Within r²SCAN, interstitial O in amorphous InGaZnO4 (at a site where it rests at charge 0 as a peroxide ion, with O bonded to Zn at 1.94 Å, In at 2.19 Å, and O bonded to In at 2.16 Å, In at 2.20 Å, In at 2.30 Å) (remark: a learned potential made the glass; not checked against measurements, and a related check on crystals missed; the RPA puts such levels lower in energy; one site in one model) is found to have a (0/2-) thermodynamic transition level below the conduction band edge of 0.59 eV.